| Compound | Space group | Case | Theory | Result |
|---|---|---|---|---|
| Mg4ZrSnSi2N8 | P1 | - | PET-OMat-S (machine-learned potential) | Hill shear modulus 75.73 GPa; Young's modulus (Voigt–Reuss–Hill average) 192.3 GPa; ν_VRH 0.269; polycrystalline P-wave velocity 7.814 km/s; speed of sound (shear waves, polycrystal) 4.391 km/s; θ_D from the mean sound velocity 625.8 K |
| GaBNP | P-6m2 | -1% biaxial strain parallel to (0001) | HSE06@PBE | theoretical lowest direct bandgap 1.289 eV |
| NbSi2C3 | P3m1 | -2.4% biaxial strain parallel to (11-20) | r2SCAN | lattice strain perpendicular to the (11-20) planes 1.394 % |
| ordered In0.5Ga0.5S | P63mc | lattice parameters set to InGaSe2 values | PBE+D3(BJ) | theoretical band-gap energy 0.54 eV |